Relaxed structures from a DFT study of gaseous RhCp(NCMe); name: (acetonitrile)(cyclopentadienyl)rhodium

They can include metastable forms and fragments. An ion may have rearranged or come apart. Learned potentials proposed many of the starting structures.

The neutral form of RhCp(NCMe) (7 C, 8 H, 1 N and 1 Rh atoms, singlet), relaxed in ωB97X-D3(BJ):
17
pbc="F F F"
Rh 0.273 -0.054 0.38
C 0.615 2.166 0.613
C 0.031 1.773 -0.663
C -1.293 1.284 -0.438
C -1.424 1.16 0.967
C -0.273 1.775 1.612
H 1.6 2.609 0.75
H 0.489 1.942 -1.638
H -2.01 0.969 -1.193
H -2.285 0.745 1.493
H -0.118 1.853 2.688
C 0.538 -3.014 -1.074
C 0.805 -1.848 -0.188
N 1.656 -1.465 0.627
H -0.514 -3.322 -0.991
H 0.712 -2.713 -2.118
H 1.197 -3.86 -0.827

The cation of RhCp(NCMe) (7 C, 8 H, 1 N and 1 Rh atoms, charge +1, doublet), relaxed in ωB97X-D3(BJ):
17
pbc="F F F"
Rh 0.361 0.359 0.847
C 0.485 2.532 0.369
C -0.302 1.824 -0.567
C -1.449 1.253 0.144
C -1.35 1.623 1.506
C -0.1 2.309 1.661
H 1.414 3.065 0.165
H -0.119 1.745 -1.639
H -2.256 0.681 -0.314
H -2.042 1.355 2.304
H 0.303 2.678 2.606
C 0.902 -3.667 -1.418
C 0.726 -2.399 -0.718
N 0.588 -1.404 -0.167
H 0.458 -4.477 -0.822
H 0.405 -3.616 -2.397
H 1.975 -3.86 -1.559

The anion of RhCp(NCMe) (7 C, 8 H, 1 N and 1 Rh atoms, charge -1, doublet), relaxed in ωB97X-D3(BJ):
17
pbc="F F F"
Rh 0.392 -0.095 0.294
C 0.585 2.25 0.618
C -0.004 1.99 -0.655
C -1.251 1.326 -0.439
C -1.429 1.181 0.972
C -0.293 1.752 1.621
H 1.546 2.736 0.791
H 0.418 2.26 -1.624
H -1.96 1.022 -1.21
H -2.287 0.725 1.466
H -0.123 1.788 2.698
C 0.537 -3.114 -1.071
C 0.845 -1.923 -0.215
N 1.689 -1.659 0.652
H -0.494 -3.453 -0.884
H 0.595 -2.834 -2.136
H 1.233 -3.95 -0.878
